Calculated properties

compound, theory, remark, reaction energy (each species adsorbed separately) [eV]
reaction TiCpCl2* + Al(CH3)2Cl2* → Ti(CH3)CpCl2* + Al(CH3)Cl2* on Al-terminated Al3Ti(110), r²SCAN+rVV10//rev-vdW-DF2, this method puts whole depositions too far uphill; may include the slab's own magnetism, 0.45